Simulation summary

LDA run on rhombohedral BTO, ε_[0001] = +1.5%, uniaxial finished: mean electron effective mass = 0.86 electron masses [expt.: BaTiO3 (P4mm): electron mass 6.5 m_e (n-type)]
LDA run on zinc-blende AlAs [F-43m], -0.5% uniaxial strain along [001] (remark: doubtful: the result may have an error that comes from the set-up or the analysis) finished: mean electron effective mass = 0.33 electron masses [expt.: unstrained AlAs (zincblende, F-43m): electron mass 0.35 m_e (X minimum)]
revPBE run on 2H-silicon, P = 8 GPa finished: mean electron effective mass = 0.27 electron masses [expt.: Si (phase not stated) at ambient pressure: electron mass 0.19 m_e (lowest value of the anisotropic mass)]
GGA-PBEsol run on 3R-CuO₂Sc finished: mean electron effective mass = 0.66 electron masses
LDA (VWN) run on BGaP₂ [R3m, rhombohedral] (remark: doubtful: the gap is so narrow that the bands may be inverted) finished: mean electron effective mass = 0.31 electron masses
GGA-PBEsol run on vacancy-ordered double perovskite Cs2SnCl6 [Fm-3m] finished: mean electron effective mass = 0.55 electron masses
r²SCAN run on potassium lutetium sulfide (KLuS₂) [R3̄m, rhombohedral] finished: mean electron effective mass = 0.52 electron masses
r2SCAN+SOC run on CdZnSe2 [P-4m2] finished: mean electron effective mass = 0.11 electron masses
LDA run on AlN₂Y [P3m1, trigonal], +3% (0001) biaxial strain, out-of-plane dimension fixed finished: mean electron effective mass = 0.24 electron masses
GGA-PBEsol run on N₂ScY [R3m, rhombohedral] finished: mean electron effective mass = 0.90 electron masses
GGA-PBEsol run on Al4Sb3As [R3m] finished: mean electron effective mass = 0.10 electron masses
LDA run on In₂Na₂S₃Se [Cm, monoclinic] (remark: doubtful) finished: mean electron effective mass = 0.37 electron masses
LAK run on sphalerite zinc telluride, under biaxial strain of -1.2% in the (001) plane finished: mean electron effective mass = 0.12 electron masses [expt.: unstrained ZnTe (F-43m): electron mass 0.124 m_e (conduction band edge)]
GGA-PBE run on α-lithium aluminum oxide, +1.6% (112̄0) biaxial strain, out-of-plane dimension fixed finished: mean electron effective mass = 0.50 electron masses
LDA run on rock-salt calcium selenide [Fm3̄m, cubic] finished: mean electron effective mass = 0.36 electron masses
GGA-PBEsol run on silver metasilicate (Ag₂SiO₃) [Cmcm, orthorhombic] finished: mean electron effective mass = 0.67 electron masses
SCAN run on BrKO₃ [R3m, rhombohedral] finished: mean electron effective mass = 0.66 electron masses
r2SCAN+D3(BJ) run on Ag₃Br₄Li [Pm3̄m, cubic] finished: mean electron effective mass = 0.23 electron masses
PBE+D3(BJ) run on AlBAs2 [P-4m2], +2% biaxial strain in the (001) plane, other dimensions held finished: mean electron effective mass = 0.21 electron masses
GGA-PBEsol run on antifluorite lithium selenide, P = 2 GPa finished: mean electron effective mass = 0.36 electron masses
TPSS run on potassium lanthanum sulfide (KLaS₂) [R3̄m, rhombohedral] finished: mean electron effective mass = 0.66 electron masses
PBEsol+SOC run on hexagonal lithium phosphide [P6₃/mmc, hexagonal] finished: mean electron effective mass = 0.29 electron masses
r²SCAN run on InN₃ScY [I4mm, tetragonal] finished: mean electron effective mass = 0.34 electron masses
LDA run on Ga3AlSb4 [R3m] (remark: doubtful: the gap is so narrow that the bands may be inverted) finished: mean electron effective mass = 0.02 electron masses
GGA-PBE run on In₂N₃Sc [P3̄m1, trigonal] finished: mean electron effective mass = 0.15 electron masses
GFN1-xTB (tight binding) run on 3C-silicon carbide, under biaxial strain of +3% in the (110) plane finished: mean electron effective mass = 0.44 electron masses [expt.: unstrained SiC (zincblende, F-43m): electron mass 0.31 m_e]
GGA-PBEsol run on MgO₂Zn [P6̄m2, hexagonal], under biaxial strain of -1% in the (0001) plane finished: mean electron effective mass = 0.24 electron masses
WC run on antifluorite rubidium sulfide [Fm3̄m, cubic] finished: mean electron effective mass = 0.34 electron masses
LDA run on wurtzite aluminum nitride, under biaxial strain of +1% in the (0001) plane finished: mean electron effective mass = 0.31 electron masses
r²SCAN run on rock-salt LiCl [Fm-3m], at 6 GPa finished: mean electron effective mass = 0.41 electron masses
r²SCAN run on wurtzite ZnO [P63mc], +1.5% biaxial strain in the (0001) plane finished: mean electron effective mass = 0.19 electron masses [expt.: unstrained ZnO (hexagonal (C6v), P63mc): electron mass 0.28 m_e (single crystal)]
GGA-PBEsol run on LiF [Fm-3m], at 3 GPa finished: mean electron effective mass = 0.92 electron masses